Computed values

We ran r²SCAN on Ni3Ge (space group P63/mmc) and found that its shear modulus is 73 GPa and its Young's modulus is 197 GPa.
We ran r²SCAN on Na5Cd12In12 (space group I-43m) and found that its net magnetic moment is 0.00 μB/atom.
We ran r2SCAN+rVV10, harmonic on Cd2TeSe (space group I-42d) (element: Te) and found that its root-mean-square displacement of Te along one axis at 298 K by r2SCAN with dispersion forces is 0.133 Å.
When Fe3RuB16 (space group P2/m) is calculated with r²SCAN, the calculated band gap is 0.00 eV.
We ran r²SCAN on YPd2B2C(213) surface (space group I4/mmm) and found that its surface energy is 1.55 J/m2.
When CuFeSe2 (space group P-4m2) is calculated with HSEsol, the largest atomic moment is 3.67 μB and the magnetisation is 0.00 T.
We ran r²SCAN on the (321) surface of Ca2InPb (space group Fm-3m) (remark: perhaps lowered by a distortion) and found that its surface energy is 0.57 J/m2.
When PdV4O9 (space group P4/n) is calculated with r2SCAN+U, the volume is 10.9 Å³/atom.